First-principles data

| Crystal | Symmetry | System | expt. | Method | Remark | Result |
|---|---|---|---|---|---|---|
| fergusonite lanthanum niobate | C2/c, #15 | ε_biax = -2% in the (010) plane | unstrained LaNbO4 (C2/c): static permittivity 20 (ceramic, microwave frequency) | PBEsol | - | total (electronic + ionic) dielectric constant 23.0 |
| In2PN | P-4m2 | - | - | r²SCAN | doubtful: two programs disagree under PBEsol; metallic, and in good metals electrons carry most of the heat; the lattice part leaves out scattering by electrons, so may be too high | c-axis κ_lat at 300 K 28.82 W/m·K |
| cubic ScTiMn4 | F-43m, #216 | ε_biax = -2% in the (111) plane | - | PBEsol | - | lattice parameter a 6.714 angstrom; calculated density 6.868 g/cc; average nearest-neighbor distance 2.482 angstrom; distance from titanium to the closest atom in its first coordination shell 2.749 angstrom; longest Ti bond length in the first coordination shell 2.974 angstrom; strain perpendicular to the (111) plane 2.499 % |
| Sb3AsO4F4 | P1 | - | - | HSE06+D3(BJ) | - | conduction-band effective mass 0.71 m0 |
| MgZrPdAg | F-43m | - | - | optB86b-vdW | - | near-Fermi-level density of states (DOS, window half-width ≈ 0.2 eV) 0.797 states/eV per atom; mean Fermi speed 3.942 10⁵ m/s |
| tetragonal Ba2SrAg | P4mm, #99 | - | - | r²SCAN | - | basal-plane resistivity scaling figure of merit (ρ_0λ) 26.38 10⁻¹⁶ Ω m²; ρλ along the c-axis 26.58 10⁻¹⁶ Ω m² |
| orthorhombic La4Pt2Cu5Ag | Fmm2, #42 | - | - | BEEF-vdW | - | near-Fermi-level density of states (DOS, window half-width ≈ 0.4 eV) 0.682 states/eV per atom |
| tetragonal Hf3SnO8 | I-42m, #121 | - | - | r²SCAN | - | V/N 11.2 A^3/atom |